DFT results

When a Ga vacancy defect (Vac_Ga) in β-gallium(III) oxide (C2/m, monoclinic) (charge -2, spin 1/2, on the Ga site with 4 O at a mean 1.84 Å, about Cs symmetry, nucleus: O with 2 Ga at 1.98 Å, with the most spin) is calculated with HSE (remark: the state is in doubt), the principal ¹⁷O hyperfine value (smallest in size) is 87.8 MHz, the principal ¹⁷O hyperfine value (middle in size) is 90.2 MHz, the principal ¹⁷O hyperfine value (largest in size) is -317 MHz and the core-polarization part of the isotropic ¹⁷O hyperfine coupling is 116 MHz.
We ran HSE on C on O's site next to interstitial Cu in alpha-quartz SiO2 (P3221) (charge 0, spin 1/2, about C1 symmetry, nucleus: O with 2 Si at 1.61 to 1.63 Å, 2.79 Å from the atom with the most spin) and found that its principal ¹⁷O hyperfine value (smallest in size) is -0.37 MHz, its principal ¹⁷O hyperfine value (middle in size) is -0.39 MHz, its principal ¹⁷O hyperfine value (largest in size) is -10.1 MHz and its core-polarization part of the isotropic ¹⁷O hyperfine coupling is 2.39 MHz.
We ran HSE on N on O's site next to interstitial H in monoclinic HfO2 (P21/c) (charge -1, spin 1/2, on the O site with 3 Hf at a mean 2.08 Å, about C1 symmetry, nucleus: O with 4 Hf at 2.11 to 2.26 Å, 2.2 Å from the atom with the most spin) (remark: this charge is never the stable one) and found that its principal ¹⁷O hyperfine value (smallest in size) is 4.01 MHz, its principal ¹⁷O hyperfine value (middle in size) is 5.71 MHz, its principal ¹⁷O hyperfine value (largest in size) is -12.8 MHz and its core-polarization part of the isotropic ¹⁷O hyperfine coupling is 3.00 MHz.
When C on Al's site next to a vacancy of Al in alpha-Al2O3 (R-3c) (charge +3, spin 5/2, about C1 symmetry, nucleus: O with 4 Al at 1.86 to 2.08 Å, 2.43 Å from the atom with the most spin) is calculated with HSE, the principal ¹⁷O hyperfine value (smallest in size) is 0.72 MHz, the principal ¹⁷O hyperfine value (middle in size) is 0.89 MHz, the principal ¹⁷O hyperfine value (largest in size) is -16.6 MHz and the core-polarization part of the isotropic ¹⁷O hyperfine coupling is 4.88 MHz.
When a vacancy of Hf next to a vacancy of O in HfZrO4 (Pc) (polar orthorhombic phase, Hf and Zr in alternate (001) planes, charge -3, spin 1/2, on the O site with 2 Hf and 1 Zr at a mean 2.11 Å, about C1 symmetry, nucleus: O with 1 Hf at 1.94 Å and 1 Zr at 1.99 Å, 3.07 Å from the atom with the most spin) is calculated with HSE, the principal ¹⁷O hyperfine value (smallest in size) is -7.96 MHz, the principal ¹⁷O hyperfine value (middle in size) is -8.15 MHz, the principal ¹⁷O hyperfine value (largest in size) is -12.2 MHz and the core-polarization part of the isotropic ¹⁷O hyperfine coupling is 0.91 MHz.
We ran HSE on a Ti-for-Zr substitution (Ti_Zr) in monoclinic zirconium dioxide (P21/c, monoclinic) (charge +1, spin 1/2, about C1 symmetry, nucleus: O with 3 Zr at 2.05 to 2.14 Å, 2.74 Å from the atom with the most spin) (remark: a lower, rearranged state exists) and found that its principal ¹⁷O hyperfine value (smallest in size) is 1.17 MHz, its principal ¹⁷O hyperfine value (middle in size) is 1.47 MHz, its principal ¹⁷O hyperfine value (largest in size) is -9.33 MHz and its core-polarization part of the isotropic ¹⁷O hyperfine coupling is 2.83 MHz.
We ran HSE on In on Zn's site next to a vacancy of Zn in wurtzite ZnO (P63mc) (charge 0, spin 1/2, about C1 symmetry, nucleus: O with 4 Zn at 1.96 to 1.98 Å, 3.0 Å from the atom with the most spin) and found that its principal ¹⁷O hyperfine value (smallest in size) is 1.45 MHz, its principal ¹⁷O hyperfine value (middle in size) is 1.51 MHz, its principal ¹⁷O hyperfine value (largest in size) is -16.0 MHz and its core-polarization part of the isotropic ¹⁷O hyperfine coupling is 4.85 MHz.
When the H–B complex (H_i–B_Si) in sinoite (disilicon dinitride oxide) (charge +1, spin 1/2, about C1 symmetry, nucleus: O with 1 B at 1.43 Å and 1 Si at 1.64 Å, 2.45 Å from the atom with the most spin) is calculated with HSE, the principal ¹⁷O hyperfine value (smallest in size) is -10.6 MHz, the principal ¹⁷O hyperfine value (middle in size) is -10.8 MHz, the principal ¹⁷O hyperfine value (largest in size) is -32.0 MHz and the core-polarization part of the isotropic ¹⁷O hyperfine coupling is 5.51 MHz.